Calculated properties

| Compound | Symmetry | System | Method | Remark | Distance between the Zn-O neighbours that the load stretches most (at 28% shear strain) [Å] | Distance between the Zn-O neighbours that the load stretches most (at 29.4% shear strain) [Å] | Distance between the Zn-O neighbours that the load stretches most (at 31.5% shear strain) [Å] | Distance between the Zn-O neighbours that the load stretches most (at 35% shear strain) [Å] |
|---|---|---|---|---|---|---|---|---|
| zinc monoxide | P6$_{3}$mc | wurtzite structure, in shear on (11-20) along [0001], other stresses relaxed | r2SCAN | past the first instability in r2SCAN | 2.002 | 2.006 | 2.012 | 2.027 |